Calculated properties

Calculations on Mg<sub>2</sub>SSe (space group P4/mmm, tetragonal) (uniaxial ε_[110] = +1.5%, ε<sub>⊥</sub> = 0) with r2SCAN (remark: without LO-TO splitting) yield a maximum zone-center phonon frequency (no LO-TO splitting) of 260 cm^-1. Calculations on NaAgPdH4 (space group I-4m2) with LDA (remark: doubtful: it includes the strain energy of another functional's geometry) yield an E<sub>form</sub> of -0.1 eV/atom.